DFT results

Crystal	Symmetry	Theory	N(E) within ~0.4 eV of EF [states/eV per atom]	Maximum zone-centre vibrational frequency of the computational cell [cm^-1]
Cd3Pd	Fmmm	DFT-HSE06	0.246	167.3